Calculated properties

monoclinic Si3GeS4 (space group Cm, monoclinic) was studied in rVV10, where its excess enthalpy over a mechanical mixture of Cmc21 SiS and Cmc21 GeS equals 5.055 meV atom⁻¹.